Simulation summary

With DFT (PBEsol), we obtain for the titanium oxide TiO2 (Pca2_1, #29) (at 10 gigapascals) (remark: doubtful: it includes the strain energy of another functional's geometry) an enthalpy difference with respect to the P21/c structure of 30.33 meV per atom.